Compound  Case  Functional  Remark  Result
luzonite Ga$_{3}$AlAs$_{4}$  P$_\text{i}$ defect, ordered structure, atoms exchanged with the bulk elements  r²SCAN with HSE06 band edges + a polaron self-interaction correction  a lower state may be missing; not checked against measurements  formation energy (E$_{F}$ = E$_{g}$/2) 3.30 eV; defect charge state q (E$_{F}$ at midgap) 0.00 e
ZnO (hexagonal, P63mc) with 6.25% Bi occupancy on the Zn site (2.6×10²¹ cm⁻³)  periodically repeated neutral dopants, lattice constants fixed at the undoped r2SCAN values, no SOC  LAK on r²SCAN geometries  not checked against measurements  E$_{F}$ relative to the CB edge (undoped host, equal number of excess electrons, jellium countercharge) 1.746 eV
interstitial H at the interfaces of SiO$_{2}$ on both polar surfaces of GaN  1.8 Å into a-SiO$_{2}$ from interface 1, Ga-face GaN(0001)/a-SiO$_{2}$, bonded to 1 O for q = +1, to 1 Si for q = -1, E$_{F}$ = VBM of GaN, relative to H$_{2}$ molecules  hybrid DFT (HSE06)  one site in one model; includes a wider rearrangement of the stack; not checked against measurements  defect formation energy in charge state -1 3.20 eV
trimethylsilylated α-cristobalite SiO$_{2}$(101) (2.4 OSiMe3/nm², 2.4 OH/nm²)  band of the rock of CH3 bonded to Si (mixed with the antisymmetric Si-C stretch of CH3 bonded to Si; motion of the slab's own bonds; the 2nd highest in wavenumber of 3 such; 6 modes per cell) at the reacting site after the step O-H* + SiMe3(NMe2) → O-SiMe3* + HNMe2, 1.6 nm² per periodic cell  rev-vdW-DF2  not checked against measurements; one of several forms of this termination; the product may have lower forms; less sure, as it couples to atoms that were held  IR intensity per cell from the dynamic dipole normal to the surface 29 km/mol